{"formula": "TaLuSe4", "sg": "C2/c, monoclinic", "xc": "PET-OMat-S (machine-learned potential)", "formation energy [eV per atom]": -1.04}
{"formula": "zinc cyanamide (ZnCN2)", "sg": "R-3m, rhombohedral", "xc": "mBEEF", "theoretical minimum direct band gap [eV]": 3.961}
{"formula": "AgMgRbTe2", "sg": "I-4m2, tetragonal", "xc": "DFT (PBEsol)", "average electron effective mass [mₑ]": 0.16}
{"formula": "AlCu4Y", "sg": "F-43m, cubic", "xc": "DFT (PBEsol)", "remark": "doubtful", "ρ(300 K) [μΩ cm]": 47.7}
{"formula": "Co2NiGeSi2", "sg": "P4mm, tetragonal", "xc": "LDA+SOC", "DOS near EF (about ±0.2 eV) [states/eV per atom]": 0.758, "highest spin moment of any atom [μ_B]": 0.195, "largest absolute orbital contribution to an atom's magnetic moment [μ_B]": 0.008}
{"formula": "ordered ZnSe0.25S0.75", "sg": "P-43m, cubic", "xc": "DFT (r2SCAN)", "volume [Å³ per atom]": 20.3}
{"formula": "Mo2ZrSiC4", "sg": "P3m1, trigonal", "case": "(10-10)-plane biaxial strain: +0.5%", "xc": "PET-OMat-S (machine-learned potential)", "volume [Å³ per atom]": 13.1}
{"formula": "Al2NP", "sg": "Pmn21", "case": "-1.5% biaxial strain in the (001) plane", "xc": "DFT (r2SCAN)", "longest Al–X distance (X = first-shell neighbor) [Å]": 2.001, "strain along the (001) plane normal [%]": 0.795}
{"formula": "ZnRuSr", "sg": "P-6m2, hexagonal", "xc": "AM05", "volume [Å³ per atom]": 22.0}
{"formula": "PbAgTeF", "sg": "P4/nmm, tetragonal", "xc": "DFT (PBEsol)", "average electron effective mass [mₑ]": 0.26}
{"formula": "PtRhZr", "sg": "P6_3/mmc, hexagonal", "xc": "PET-MAD-S 1.6 (machine-learned potential)", "G_Hill [GPa]": 52.46, "E_Hill [GPa]": 143.2, "elastic stiffness constant C11 [GPa]": 261.9, "elastic stiffness constant C12 [GPa]": 153.1, "elastic stiffness constant C13 [GPa]": 109.7, "elastic stiffness constant C33 [GPa]": 319.5}
{"formula": "GaPtCoTi", "sg": "I-4m2, tetragonal", "xc": "BLYP", "lowest q = 0 optical phonon frequency ν_opt (minus sign if imaginary) [cm^-1]": 76.20}
{"formula": "ZnPbSSe", "sg": "P6_3mc, hexagonal", "xc": "PET-MAD-S 1.6 (machine-learned potential)", "remark": "without LO-TO splitting", "highest optical phonon frequency at Γ [cm^-1]": 310}
{"formula": "SnGe2C", "sg": "Pmm2, orthorhombic", "xc": "DFT (PBEsol)", "volume [Å³ per atom]": 18.9}
{"formula": "VCsCl6", "sg": "R-3, rhombohedral", "xc": "hybrid DFT (HSE06)", "theoretical bandgap [eV]": 2.05}
{"formula": "TaBrCl", "sg": "P3m1, trigonal", "xc": "r2SCAN+D3(BJ)", "remark": "doubtful: the cells may be in different spin or electronic states, so their differences needn't come from the stated change", "formation energy [eV per atom]": -0.88}
{"formula": "PdSrH4", "sg": "Immm, orthorhombic", "case": "+4.5% shear, axes [001] and [100]", "xc": "HSEsol", "remark": "without LO-TO splitting", "highest optical phonon frequency at Γ [cm^-1]": 1989}
{"formula": "HfSSe", "sg": "P3m1, trigonal", "case": "8 GPa", "xc": "r2SCAN+D3(BJ)", "volumetric strain [%]": -13.56}
{"formula": "SrNa2SbH", "sg": "P4/mmm, tetragonal", "xc": "PET-MAD-S 1.6 (machine-learned potential)", "formation energy [eV per atom]": -0.71}
{"formula": "Ru2TiWC4", "sg": "Pmm2, orthorhombic", "xc": "DFT (r2SCAN)", "formation energy [eV per atom]": 0.02}
{"formula": "ordered W0.5Mo0.5Ru", "sg": "Pmmm, orthorhombic", "xc": "optB88-vdW", "volume [Å³ per atom]": 15.0}
{"formula": "Ti4MgCaO8", "sg": "Amm2, orthorhombic", "xc": "MACE-MPA-0 (machine-learned potential)", "G_Hill [GPa]": 69.93, "E_Hill [GPa]": 186.6, "highest zone-center phonon frequency of the computed cell [cm^-1]": 545.5, "energy relative to the composition-weighted average of CaTi2O4 and MgTi2O4 in their Cmcm forms [meV atom⁻¹]": 9.856, "Poisson's ratio (Hill)": 0.335, "aggregate compressional wave velocity VP [km s⁻¹]": 8.080}
{"formula": "Co5NiTi", "sg": "P4/mmm, tetragonal", "case": "at the lattice parameters of TiNiPt5", "xc": "AM05", "remark": "doubtful", "magnetic moment per atom [μB per atom]": 1.15}
{"formula": "ordered Hf0.5Zr1.5Pd", "sg": "P4mm, tetragonal", "case": "8 GPa", "xc": "DFT (PBEsol)", "remark": "without LO-TO splitting", "highest optical phonon frequency at Γ [cm^-1]": 242}